First-principles data

* Ti4N (Cmmm), neutral Ti vacancy (15-fold site), 30-atom cell: DFT-LDA density of states within about 0.4 eV of the Fermi level 1.090 states/eV per atom
* Sc2InSe (R-3m), gallium on the indium site, 1 out of 7: HSE06 hybrid DFT density of states within about 0.4 eV of the Fermi level 0.396 states/eV per atom
* BaPd5 (P6/mmm): r²SCAN+SOC density of states within about 0.4 eV of the Fermi level 0.835 states/eV per atom
* Ac2CoCuO6 (C2/m): BEEF-vdW density of states within about 0.4 eV of the Fermi level 0.602 states/eV per atom, spin polarisation near the Fermi level -60.49 %, largest spin moment on one atom 0.969 μB
* Ti3IrO (I4/mcm), neutral Ti vacancy (14-fold site), 30-atom cell: optPBE-vdW density of states within about 0.4 eV of the Fermi level 0.793 states/eV per atom
* Mn3Fe4 (R3m): r2SCAN meta-GGA (remark: not the ground state; doubtful: the cells may be in different spin or electronic states, so their differences needn't come from the stated change) density of states within about 0.4 eV of the Fermi level 0.892 states/eV per atom
* Sb3AsTe3 (C2/m), neutral arsenic-site vacancy, 42-atom simulation cell: r²SCAN+D3(BJ) density of states within about 0.4 eV of the Fermi level 0.232 states/eV per atom
* L12 YPd3, neutral palladium-site vacancy, 32-atom simulation cell: DFT (PBEsol) density of states within about 0.4 eV of the Fermi level 0.574 states/eV per atom
* Ti2Pt9In (P4/mmm): r2SCAN meta-GGA density of states within about 0.4 eV of the Fermi level 0.393 states/eV per atom
* BaPd6Sb4 (P-6m2), germanium on the antimony site (9-fold site), 1 out of 12: r²SCAN-L density of states within about 0.4 eV of the Fermi level 0.503 states/eV per atom
* TiNb2Sn (P42/mmc), tantalum on the niobium site, 1 out of 16: OFR2 density of states within about 0.4 eV of the Fermi level 1.224 states/eV per atom
* GdNi4As2 (P42/mnm): DFT (PBEsol) density of states within about 0.4 eV of the Fermi level 0.781 states/eV per atom, spin polarisation near the Fermi level -4.43 %, shear modulus (Hill average) 73.15 GPa, Young's modulus (Hill average) 191.1 GPa, elastic constant C11 227.5 GPa, elastic constant C12 121.8 GPa
* CrZn4Ir4 (Cm): r2SCAN meta-GGA density of states within about 0.4 eV of the Fermi level 0.669 states/eV per atom, spin polarisation near the Fermi level 38.95 %, largest spin moment on one atom 2.745 μB
* Sn2Si4CGe5 (R3), neutral silicon-site vacancy (next to 4 Ge), 24-atom simulation cell: DFT (PBEsol) density of states within about 0.4 eV of the Fermi level 0.254 states/eV per atom
* V3Al (Pm-3n), Ag substituting for Al, 12.5% Ag: r2SCAN meta-GGA density of states within about 0.4 eV of the Fermi level 1.266 states/eV per atom, spin polarisation near the Fermi level -5.37 %, net spin moment of the cell 8.134 μB, largest spin moment on one atom 0.294 μB
* Nb4MoCN4 (P3m1): HSE06 hybrid DFT density of states within about 0.4 eV of the Fermi level 0.110 states/eV per atom
* Sc2HfNbGe2 (P-4m2): r2SCAN meta-GGA density of states within about 0.4 eV of the Fermi level 0.643 states/eV per atom
* Ti4VAl2C3 (R3m), N substituting for C (site 2 of 3), 1 in 12: r2SCAN meta-GGA density of states within about 0.4 eV of the Fermi level 0.382 states/eV per atom
* Au4AgCu2 (Pbam), neutral gold-site vacancy (11-fold site), 28-atom simulation cell: r2SCAN meta-GGA density of states within about 0.4 eV of the Fermi level 0.277 states/eV per atom
* Ba2IrO4 (I4/mmm): DFT-LDA density of states within about 0.4 eV of the Fermi level 0.482 states/eV per atom
* Hf2Ta3Mo3C8 (P1), neutral tantalum-site vacancy (site 3 of 3), 32-atom simulation cell: r²SCAN+D3(BJ)-ATM (remark: doubtful: the cells may differ in a second way, such as a distortion that only some of them made, so their differences needn't come from the stated change) density of states within about 0.4 eV of the Fermi level 0.248 states/eV per atom
* TiBiSe2 (P-6m2), neutral Ti-on-Bi antisite, 36-atom cell: r2SCAN meta-GGA density of states within about 0.4 eV of the Fermi level 0.405 states/eV per atom, spin polarisation near the Fermi level 49.26 %, largest spin moment on one atom 1.419 μB
* α-diplatinum silicide, lead on the platinum site, 1 out of 16: DFT (PBEsol) density of states within about 0.4 eV of the Fermi level 0.354 states/eV per atom
* UVC2 (Pnma), neutral uranium-site vacancy, 32-atom simulation cell: PBEsol+SOC (remark: doubtful: the average over energy may be far from the value at the Fermi level itself, and can even change the other way) density of states within about 0.4 eV of the Fermi level 1.012 states/eV per atom
* NbNi9Si2 (P4/mmm): DFT (PBEsol) density of states within about 0.4 eV of the Fermi level 0.520 states/eV per atom
* Pd7In3 (C2/m), neutral Pd-on-In antisite (next to 12 Pd), 30-atom cell: MS1 density of states within about 0.4 eV of the Fermi level 0.530 states/eV per atom
* AuAg2 (Immm): r²SCAN-L density of states within about 0.4 eV of the Fermi level 0.276 states/eV per atom
* NbAlC (P4/nmm), neutral Al vacancy, 48-atom cell: r²SCAN+D3(BJ)-ATM density of states within about 0.4 eV of the Fermi level 0.426 states/eV per atom
* Ti6HfCN6 (R3m): vdW-DF density of states within about 0.4 eV of the Fermi level 0.400 states/eV per atom
* PtTe (R-3m), tantalum on the platinum site, 1 out of 14: r²SCAN+rVV10 density of states within about 0.4 eV of the Fermi level 0.436 states/eV per atom
* MnAu5In (P4/mmm), neutral indium-site vacancy, 28-atom simulation cell: DFT (PBEsol) density of states within about 0.4 eV of the Fermi level 0.442 states/eV per atom, net spin moment of the cell 17.62 μB, largest spin moment on one atom 4.142 μB
* Ca2Pt2In3Sn (Cm), zinc on the indium site (next to 5 Ca, 3 In, 3 Pt and 1 Sn), 16.7% Zn-doped: HSE06 hybrid DFT density of states within about 0.4 eV of the Fermi level 0.319 states/eV per atom